CsF4KO2W (Cm) | SCAN+rVV10 | formation energy referenced to the C2/m phases of Cs2WO2F4 and K2WO2F4: 19.72 meV/atom